monoclinic hafnium(IV) oxide, Ba on the Hf site (Ba_Hf), charge -1, spin 1/2, about C1 symmetry, nucleus: Ba with 8 O at 2.38 to 3.27 Å, part of the defect, 4.43 Å from the atom with the most spin | DD-PBE0 on HSE06 geometries (remark: this charge is never the stable one) | quadrupole coupling eQVzz/h of ¹³⁷Ba -118 MHz | net spin on the atom (in its Voronoi cell) 0.023 electrons